Computed values

r2SCAN gives RbLi2CrO4 (I-42m) (spins alternating (101) planes) a largest local magnetic moment (spin contribution) of 0.969 μB and an energy difference ΔE relative to the ferromagnetically initialised solution of -0.64 meV per Cr atom.
PBEsol gives TaMnPd6 (P4/mmm, No. 123) a min. optical phonon freq. at Γ (imag. as negative) of 88.64 cm⁻¹.
HSE06 predicts that Pd2Ni2SnGe (C2/m) has a calculated band gap of 0.0 eV.
SevenNet-l3i5 (machine-learned potential) predicts that Fe7Co (Fm-3m, No. 225) has a heat of formation of 0.0 eV atom⁻¹.
r2SCAN predicts that AgZrP2 (P4/nmm) has a near-Fermi-level density of states (DOS, window half-width ≈ 0.2 eV) of 0.309 states/eV per atom.
N12 gives AgAuIn3 (P2/m, No. 10) a near-Fermi-level density of states (DOS, window half-width ≈ 0.2 eV) of 0.401 states/eV per atom.
r2SCAN predicts that YSc2Hf3C5N (P1) has an atomic volume of 13 Å³/atom.
PBEsol gives ordered AlAs0.4Sb0.6 (R-3m, No. 166) (ε_[0001] = -2%, uniaxial) an atomic volume of 21 Å³/atom.
HISS gives GaB2NP2 (P3m1, No. 156) a calculated minimum vertical band gap of 2.574 eV, a harmonic average of the effective mass of holes over crystal directions of 0.360 mₑ, a Voigt–Reuss–Hill shear modulus of 154.0 GPa, a VRH-averaged elastic modulus E of 361.9 GPa, an elastic tensor component C11 of 416.9 GPa and an elastic tensor component C12 of 74.58 GPa.
TASK predicts that H3Se2 (P1, No. 1) (external pressure of 2 GPa) has an average electron effective mass of 0.42 mₑ.
r2SCAN gives TiNbC (R3m, No. 160) (keeping the HfTiC lattice) a mean nearest-neighbor separation of 2.179 Å and a ⟨d_NN⟩ (Nb site, 3-fold coordination) of 2.219 Å.
PBEsol gives Nb4Mo8IrRh3 (Cm, No. 8) a calculated band gap of 0.0 eV.